First-principles data

low quartz (SiO2), P_Si-N_O associate, charge 0, C1 symmetry, local vibrational mode: the 2nd highest of 3, mostly of atoms other than the defect's N and P, in a phonon gap
functional: DFT-r2SCAN
remark: its lab check passed, but had no case like this
change in harmonic vibrational frequency on ¹⁸O labelling of one ¹⁶O lying 1.58 Å from the P of the defect: -27.5 1/cm

diamond cubic Si [Fd-3m], Ga on Si's site next to interstitial C, charge -1, Cs symmetry, local vibrational mode: the 2nd highest of 3
functional: DFT-r2SCAN
change in harmonic wavenumber when the defect's carbon-12 atom is replaced by carbon-13: -22.3 1/cm
Δω_harm (²⁸Si→³⁰Si, one Si at 1.75 Å from defect C): -5.5 1/cm

monoclinic HfO2 [P21/c, #14], B_i center, charge +3, C1 symmetry, local vibrational mode: the highest of 3
functional: DFT-r2SCAN
remark: its lab check passed, but had no case like this; the structure may be metastable in r2SCAN
Δω_harm (¹¹B→¹⁰B at defect B): 42.4 1/cm
change in harmonic vibrational frequency on ¹⁸O labelling of one ¹⁶O lying 1.43 Å from the B of the defect: -8.7 1/cm

4H-SiC, Ti_Si-C_Si associate, 4H polytype, charge 0, C1 symmetry, local vibrational mode: the 5th highest of 5 found about its light atoms, mostly of atoms other than the defect's C, in a phonon gap
functional: DFT-r2SCAN
remark: its lab check passed, but had no case like this; the defect has a further local mode, which wasn't calculated
change in harmonic wavenumber when the defect's carbon-12 atom is replaced by carbon-13: -2.4 1/cm
harmonic frequency shift on substituting ¹³C for ¹²C at a neighbouring site 1.70 Å from the defect C atom: -13.8 1/cm